BaSr2CaTe4 [P2/m], +0.5% biaxial strain in the (100) plane by r2SCAN+SOC -> cell volume per atom 38 A^3/atom
Zn$_{2}$Cd$_{3}$S$_{3}$Te$_{2}$ [C2] by PET-OMAD-S (machine-learned potential) -> bulk modulus 55 GPa
VRuP [F$\bar{4}$3m] by r²SCAN -> lowest q = 0 optical phonon frequency ν$_{opt}$ (minus sign if imaginary) 257.0 1/cm, average high-frequency dielectric constant 24.57, directionally averaged lattice thermal conductivity κ$_{L}$ at 300 K 44.79 W/m·K, average lattice thermal conductivity of the isotopically pure crystal at 300 K 48.52 W/m·K, static refractive index n(0) averaged over directions 4.957, refractive index difference n$_{e}$ − n$_{o}$ 0.000
ordered Sn$_{0.5}$Si$_{0.5}$O$_{2}$ [Pmmm] by MACE-MPA-0+D3(BJ) (machine-learned potential) -> heat of formation -2.2 eV atom⁻¹
ordered BeSe$_{0.25}$Te$_{0.75}$ [P$\bar{4}$m2], under 4 GPa pressure by LDA -> lowest q = 0 optical phonon frequency ν$_{opt}$ (minus sign if imaginary) 77.96 1/cm
PbMg$_{2}$H$_{6}$ [P4/mmm] by EV93 (remark: doubtful) -> harmonic mean of the directional hole effective masses 0.355 m0
YCuGa$_{2}$Al$_{4}$ [P4/mmm] by GGA-PBEsol -> room-temperature resistivity 30 μΩ·cm
V2CSb [P63/mmc] by PET-OMat-S (machine-learned potential) -> cell volume per atom 14 A^3/atom
ZrSiC$_{2}$ [P3m1] by GGA-PBEsol (remark: doubtful) -> harmonic mean of the directional hole effective masses 0.355 m0
CaCoCu2O4 [P4/mmm] by mTASK -> density of electronic states g(E) within roughly 0.2 eV on either side of the Fermi level 0.373 states/eV per atom, spin polarisation in the vicinity of the Fermi level -19.91 %, highest spin moment of any atom 2.659 Bohr magnetons
CaZnCuGe$_{2}$ [I$\bar{4}$m2] by GGA-PBEsol -> lowest q = 0 optical phonon frequency ν$_{opt}$ (minus sign if imaginary) 49.23 1/cm, phonon resistivity ρ$_{ph}$ perpendicular to c at T = 300 K 10.85 μΩ·cm, phonon-induced electrical resistivity in the c direction at 300 K 15.19 μΩ·cm, total EPC strength λ 0.260, mean free path of electrons at 300 K 16.62 nm
MgAu2Al [P4/mmm] by GGA-PBEsol -> heat of formation -0.5 eV atom⁻¹
Co$_{2}$HfSi$_{2}$ [Fmmm] by LDA -> density of electronic states g(E) within roughly 0.4 eV on either side of the Fermi level 0.571 states/eV per atom
BaGa$_{2}$Si$_{2}$ [P$\bar{3}$m1] by GGA-PBEsol -> ρ$_{calc}$ 4.758 g/cm³, avg. NN distance r$_{NN}$ 2.648 Å, unit-cell edge length a 4.205 Å, lattice parameter c 7.588 Å, average distance from the Ga site to its 4 nearest neighbors 2.528 Å
La$_{2}$YAlN [P4/mmm] by GGA-PBEsol -> density of electronic states g(E) within roughly 0.4 eV on either side of the Fermi level 0.547 states/eV per atom, G$_{H}$ 49.60 GPa, Young's modulus E in the Hill approximation 122.7 GPa, frequency of the highest optical mode at Γ in the computed cell 367.1 1/cm, ν$_{VRH}$ 0.236, longitudinal wave velocity of the polycrystalline aggregate 5.059 km/s
AuPdAgIn [Pmmm] by HSE -> density of electronic states g(E) within roughly 0.2 eV on either side of the Fermi level 0.319 states/eV per atom, average band velocity magnitude at E$_{F}$ 9.257 10⁵ m/s
HgZn$_{4}$SeTe$_{4}$ [R3m] by PET-OMAD-S+D3(BJ) (machine-learned potential) -> G$_{H}$ 19.83 GPa, Young's modulus E in the Hill approximation 52.90 GPa, elastic constant C$_{11}$ 83.06 GPa, elastic constant C$_{12}$ 37.59 GPa, elastic constant C$_{13}$ 34.86 GPa, elastic constant C$_{33}$ 98.20 GPa
orthorhombic nickel germanide by HSE12s -> density of electronic states g(E) within roughly 0.2 eV on either side of the Fermi level 0.184 states/eV per atom
Zn2Sn2As3Sb [C2] by HSE -> conduction-band effective mass 0.03 m0
Ga$_{6}$P$_{3}$As$_{2}$Sb [P$\bar{4}$m2] by GFN1-xTB (tight binding) -> G$_{H}$ 31.14 GPa, Young's modulus E in the Hill approximation 80.20 GPa, elastic constant C$_{11}$ 109.9 GPa, elastic constant C$_{12}$ 31.74 GPa, elastic constant C$_{13}$ 47.47 GPa, elastic constant C$_{33}$ 93.20 GPa
SrMg$_{2}$H$_{6}$ [P4/mmm] by PET-OMAD-S (machine-learned potential) (remark: without LO-TO splitting) -> maximum zone-center phonon frequency (no LO-TO splitting) 1750 1/cm
CrRh$_{2}$Sn [I4/mmm] by HSE -> cell volume per atom 15 A^3/atom
MgTa$_{2}$Ti [P4/mmm] by HISS+SOC -> calculated bandgap 0.0 eV
SrCoGa [P4/nmm] by r²SCAN -> heat of formation -0.2 eV atom⁻¹
H$_{2}$HgF$_{4}$ [C2/m] by r²SCAN (remark: doubtful) -> harmonic mean of the directional hole effective masses 3.743 m0
ordered Sr$_{0.25}$Ca$_{0.75}$O [P$\bar{4}$3m] by HSE06+BSE -> RI at 589 nm (incl. excitons) 1.913
ordered AgBr$_{1.5}$Cl$_{0.5}$ [Pm] by rVV10 -> lowest q = 0 optical phonon frequency ν$_{opt}$ (minus sign if imaginary) 30.52 1/cm
SrRhGa$_{6}$ [P4/mmm] by GGA-PBEsol -> cell volume per atom 19 A^3/atom
CsKH$_{2}$I$_{4}$ [I422], under 1.5 GPa pressure by GGA-PBEsol -> cell volume per atom 33 A^3/atom
NaGeAs [P6$_{3}$mc] by GGA-PBEsol -> elastic constant C$_{33}$ 50.78 GPa, elastic constant C$_{44}$ 16.24 GPa, ν$_{VRH}$ 0.236, longitudinal wave velocity of the polycrystalline aggregate 4.120 km/s, aggregate shear-wave velocity V$_{S}$ 2.421 km/s, θ$_{D}$ from elastic constants 279.7 K
Hf2SnS2Se4 [P3m1], -1% uniaxial strain along [11-20] by r2SCAN+D3(BJ) -> total energy per atom referenced to zero strain 0.953 meV atom⁻¹, longitudinal stress in uniaxial tension (+) or compression (−) -1.254 GPa
Ni5Pb [R32], on the lattice of Pd5Pb by AM05 -> magnetization M 0.3 μB per atom